DFT results

[r2SCAN+rVV10] bcc V (100)/rhombohedral CuRhO2 (01-12) interface (remark: this method failed a lab check: work of separation): interfacial work of separation = 4.35 J m⁻²
[r2SCAN+rVV10] Ia-3 Tm2O3(110) on R-3m RbLaO2(10-11): interfacial work of separation = 1.27 J m⁻², shortest nearest-neighbor distance across the interface = 2.14 Å, potential step due to the interface dipole = 1.47 eV
[r2SCAN+rVV10] orthorhombic MgGeN2 (010)/c-BN (110) interface: interfacial work of separation = 1.01 J m⁻², shortest nearest-neighbor distance across the interface = 1.42 Å, potential step due to the interface dipole = -1.82 eV
[r2SCAN+rVV10] fcc Ag (111)/4H-CdBr2 (0001) [4H polytype] interface, lattice match 2 (remark: this method failed a lab check: work of separation): interfacial work of separation = 0.365 J m⁻²
[r2SCAN+rVV10] Fm-3m Au(111) on Pbcn Mo2C(010): interfacial work of separation = 3.17 J m⁻², shortest nearest-neighbor distance across the interface = 2.21 Å, work function difference (film minus the substrate) = 0.770 eV
[r2SCAN+rVV10] α-SeO2 (100)/trigonal MgAl2C2 (10-11) interface: interfacial work of separation = 1.30 J m⁻², shortest nearest-neighbor distance across the interface = 1.83 Å, potential step due to the interface dipole = 1.78 eV
[r2SCAN+rVV10] monoclinic Nb2O5 (100)/monoclinic ZrSe3 (001) interface: interfacial work of separation = 0.343 J m⁻², shortest nearest-neighbor distance across the interface = 3.14 Å, potential step due to the interface dipole = 0.396 eV
[r2SCAN+rVV10] cubic ZnSe (110)/palmierite-type Ba3V2O8 (01-12) interface: interfacial work of separation = 0.853 J m⁻², shortest nearest-neighbor distance across the interface = 2.02 Å, potential step due to the interface dipole = 1.97 eV
[r2SCAN+rVV10] hexagonal WC (11-20)/fcc Cu (111) interface, lattice match 2: interfacial work of separation = 3.53 J m⁻², shortest nearest-neighbor distance across the interface = 1.98 Å, work function difference (film minus the substrate) = -0.265 eV
[r2SCAN+rVV10] rutile RuO2 (110)/chalcopyrite-type CuPN2 (101) interface (remark: this method failed a lab check: work of separation): interfacial work of separation = 1.26 J m⁻²
[r2SCAN+rVV10] cubic Cu3TaS4 (110)/rhombohedral SbI3 (01-12) interface: interfacial work of separation = 0.598 J m⁻², shortest nearest-neighbor distance across the interface = 2.48 Å, potential step due to the interface dipole = 0.203 eV
[r2SCAN+rVV10] P-3m1 Ta2C(0001) on P63mc AlN(0001)A, fit 2 (remark: this method failed a lab check: work of separation): interfacial work of separation = 4.64 J m⁻²